Simulation summary

| formula | symmetry | system | theory | unit-cell parameter a [Å] | cell parameter along the c axis [Å] | density ρ [g/cm³] | avg. NN distance rNN [Å] | d_min(P–first shell) [Å] | longest P bond length in the first coordination shell [Å] | experimental value |
|---|---|---|---|---|---|---|---|---|---|---|
| PTa | P6_3/mmc | under 2.5 GPa | DFT (PBE) | 3.278 | 6.721 | 11.25 | 2.531 | 2.531 | 2.531 | PTa (I41md) at ambient pressure: density 11.143 g/cm³ (X-ray) |